ZrAuIn (P63mc), (11-20) surface, 6.9 Å film by HSE => DOS within ~0.2 eV of EF 0.671 states/eV per atom
LaScHfPt2 (I-4m2) by r²SCAN => DOS within ~0.4 eV of EF 0.816 states/eV per atom
Hf₄BN₂ (Cmcm), substitutional sulfur impurity at the nitrogen site, 1 of 12 replaced by LDA => DOS within ~0.4 eV of EF 0.394 states/eV per atom
CdHg₄S₂Se₃ (Imm2) by PET-OMAD-S+D3(BJ) (machine-learned potential) => cell volume per atom 26 A^3/atom
Ge₆C (R3m) by r²SCAN => DOS within ~0.4 eV of EF 0.078 states/eV per atom
iron arsenide, (001) film, thickness of about 9 Å, with substitution of the outermost As by Bi by HSE => calculated band gap 0.0 eV
KCrS₂O₈ (P3̄), substitutional vanadium impurity at the sulfur site, 1 of 6 replaced by r²SCAN => net spin magnetization integrated over the cell 8 μB, maximum site-projected spin moment 2.257 μB
Ti₅Ru (P6₃/mmc) by PET-OMat-S (machine-learned potential) => modulus of rigidity (Hill average) 47.02 GPa, Hill-averaged Young's modulus 125.4 GPa, C11 178.6 GPa, C12 78.20 GPa, C13 104.2 GPa, C33 217.1 GPa
TiCu₈ (I4/mmm), (100)-oriented surface, 7.7 Å thick film by HSEsol => vacuum work function 4.6 eV
Ba2Ir3O8 (C2/m), Cl substituting for O (site 2 of 3), 1 in 16 by GGA-PBEsol (remark: doubtful: the average over energy may be far from the value at the Fermi level itself, and can even change the other way) => DOS within ~0.4 eV of EF 0.410 states/eV per atom
CuAsSe₂ (Pnma) by HSE12s+SOC => calculated band gap 1.0 eV
V₂PdAgS₄ (P3̄m1), (112̄0)-oriented surface, 4.7 Å thick film by r²SCAN => mean NN distance 2.287 angstrom, slab thickness between the outermost nuclei 3.620 angstrom, smallest interatomic separation 2.239 angstrom
Mg₆Ir₂Ag (P3̄m1) by r²SCAN => a 4.558 angstrom, c-axis lattice parameter 8.488 angstrom
ordered AgCl₀.₅Br₀.₅ (Fmm2), (100)-oriented surface, 11.2 Å thick film by HSE => conduction band minimum below the vacuum level 4.0 eV
La₂PbSnO₆ (R3), neutral lanthanum vacancy (site 2 of 2), 40-atom simulation cell by r²SCAN => avg. 1NN radial relaxation around the defect (+ outward, − inward) 0.573 angstrom, largest host-atom relaxation distance 0.954 angstrom
HfCrAlC (P6̄m2), neutral hafnium vacancy, 32-atom simulation cell by HSE => DOS within ~0.4 eV of EF 0.300 states/eV per atom, spin polarization near the Fermi level -17.72 %, net spin magnetization integrated over the cell 16 μB, maximum site-projected spin moment 2.377 μB
copper indium sulfide (Pnma), (100)-oriented surface, 12.8 Å thick film by PBEsol+D3 => conduction band minimum below the vacuum level 4.9 eV; vs experiment: CuInS2 (chalcopyrite, I-42d): electron affinity 4.04 eV
Pt₃AgGa₂ (P4/mmm) by r²SCAN => a 2.872 angstrom, c-axis lattice parameter 11.08 angstrom, density 15.13 g/cm³, mean NN distance 2.658 angstrom, smallest interatomic separation 2.585 angstrom
H₄CdCN₂OCl₂ (P1̄), substitutional tellurium impurity at the chlorine site (2-fold site), 1 of 8 replaced by DD-RSH-CAM => calculated highest occupied to lowest unoccupied eigenvalue gap 3.049 eV, net spin magnetization integrated over the cell 1 μB, maximum site-projected spin moment 0.424 μB
germanium(IV) sulfide (Fdd2), substitutional rhodium impurity at the germanium site (site 2 of 2), 1 of 12 replaced by HSE (remark: doubtful) => calculated largest gap near EF 1.199 eV; vs experiment: undoped GeS2 (phase not stated): band gap 3.4 eV
ZrTeS₂ (Pm) by r²SCAN+D3(BJ) => formation energy -1.2 eV/atom
ordered In₀.₆₂₅Ga₀.₃₇₅As (Pmm2), substitutional tin impurity at the arsenic site (site 1 of 6), 1 of 16 replaced by r²SCAN (remark: doubtful) => ΔE_sub 1.6 eV
V₂NAs (P6₃/mmc) by r²SCAN-L (remark: doubtful: it includes the strain energy of another functional's geometry) => formation energy -0.8 eV/atom
Fe₇Ga₃ (P1̄) by GGA-PBEsol => DOS within ~0.4 eV of EF 0.735 states/eV per atom, spin polarization near the Fermi level -36.39 %, maximum site-projected spin moment 2.327 μB